Q: What does HSE give for half-Heusler GePtTi (at 6 GPa)?
A: The calculated minimum direct band gap is 2.654 eV.